Simulation summary

| crystal | symmetry | case | functional | remark | result |
|---|---|---|---|---|---|
| single adatom of Ru on Cu(100) with one quarter of its top-layer sites taken by Ag | - | - | RPBE | not checked against measurements; the adatom is metastable, as it's lower once it enters or rearranges the surface; the added element's arrangement is assumed | E_d (hopping, easiest direction) 0.633 eV; barrier for replacement of a surface-layer atom by the adatom (exchange process) 0.230 eV |
| amorphous mixed oxide of indium, gallium and zinc in the atomic proportions 1:2:1 | - | O atom (of a hydroxyl; neighbours Zn at 1.99 Å (which has 4 O), Zn at 2.03 Å (4 O), Zn at 2.09 Å (4 O); H at 0.967 Å; 0.97 Å from the defect) at interstitial H (charge +1; as a hydroxyl; nearest metals Zn at 2.5 Å, Zn at 2.5 Å, Zn at 2.5 Å, Ga at 3.2 Å and Ga at 3.2 Å) | LAK on r2SCAN geometries | such values missed their lab check; a learned potential made the glass | ¹⁷O quadrupole coupling C_Q (eQV_zz/h) -6.70 MHz; EFG asymmetry parameter η 0.16 |
| aqueous-phase [Ge(OH)₃(H₂O)₂]+ | - | trigonal bipyramid, spin singlet | ωB97M-V/SMD//B3LYP-D4 with no outer waters | - | HOMO energy level (E_HOMO) -11.802 eV; LUMO eigenvalue (state may have diffuse character) 0.282 eV; continuum solvation energy -369.7 kJ/mol; μ about the COM 2.93 D |
| H-Ge(111) surface with each top Ge atom singly terminated | - | etch step (*Ge)3GeH + H2O(g) + H2O(g) → (*Ge)2GeH(OH) + *GeH + H2O(g) (H2O breaking the Ge-Ge back bond, with a second H2O as the proton's relay), cell area 1.25 nm² | r2SCAN+rVV10 | not checked against measurements | simultaneous adsorption energy of both reactant molecules (below zero when bound) -0.54 eV; overall reaction energy (isolated reactants to isolated products) 0.90 eV; final-state energy relative to the separated reactants (products still adsorbed) 0.62 eV; desorption energy E_des of the volatile product 0.28 eV |
| gas-phase reaction AlH(CH3)Br → Al(CH3) + HBr | - | - | transition-state theory on ωB97M(2)//PBE0-D3(BJ) with Lindemann falloff | the same calculation in ωB97M-V missed its lab check on main-group rates | log10 k(T, p) in s⁻¹ for T = 300 °C, p = 100 Pa, bath gas N₂ -13.1 |
| amorphous In-Ga-Zn oxide (In:Ga:Zn = 2:2:1) | - | O atom (neighbours Ga at 1.91 Å (which has 4 O), Ga at 1.96 Å (5 O), Zn at 1.96 Å (5 O), Zn at 2.23 Å (3 O); 3.18 Å from the defect) at interstitial H (charge -1; as H on metal; nearest metals Zn at 1.6 Å, In at 2.0 Å, In at 3.3 Å, Ga at 3.4 Å and In at 3.6 Å) | DFT (r2SCAN) | such values missed their lab check; a learned potential made the glass; usually not the lowest form at this charge; includes a lasting rearrangement of the glass | ¹⁷O quadrupole coupling C_Q (eQV_zz/h) 1.68 MHz; EFG asymmetry parameter η 0.68 |
| ZnInGaO₄ | R3m | substitutional Be impurity at the Ga site (Be_{Ga}), Δμ_i = 0 for all elements, relative to the elemental phases | hybrid DFT (HSE06) | not checked against measurements | formation energy for E_F in the middle of the band gap 0.94 eV; defect charge state q (E_F at midgap) -1 e; formation energy at the VBM for charge state +1 0.36 eV; formation energy at the VBM for charge state 0 1.15 eV; formation energy at the VBM for charge state -1 2.45 eV |
| Si(001)-(2×1):H surface, apart from the reacting sites | - | reaction PH2* + H* → PH* + H2(g) (elimination from an adsorbed fragment; the group's H leaves with the other site's H, and its P atom bonds to that site) at the two atoms of one dimer (Si-PH2 and Si-H), 2.36 nm² supercell | r2SCAN+rVV10 | not checked against measurements | reaction energy to the separated products 1.14 eV; E_rxn, adsorbed final state, no desorption 1.08 eV; desorption energy E_des (gaseous product) 0.06 eV |